Cr3Si-type AlMo3
functional: RPBE//rev-vdW-DF2
ΔfH at T = 298 K within the harmonic approximation: -0.232 eV/atom